Calculated properties

Zn₃Co₆Si₂Ge [Cmmm, No. 65]
functional: DFT (r2SCAN)
maximum first-shell Co–neighbour separation r_max: 2.787 Å

CoYLa [Immm, No. 71]
functional: DFT (r2SCAN)
maximum first-shell Co–neighbour separation r_max: 2.826 Å